Simulation summary

hafnium ditelluride [P6₃mc], scandium-on-hafnium substitution, 1 in 8 by r2SCAN+D3(BJ) → ΔE_sub -0.68 eV